Al4PAs2Sb (P-42m), +2.4% uniaxial strain along [110] by PET-OMat-S (machine-learned potential) => elastic strain energy 3.863 meV/atom, σ<sub>uniaxial</sub> (tensile > 0) 2.149 GPa
La<sub>2</sub>MgY (No. 225) by r2SCAN+SOC => N(E) within ~0.2 eV of E<sub>F</sub> 1.164 states/eV per atom, avg. Fermi velocity v<sub>F</sub> 3.214 10⁵ m/s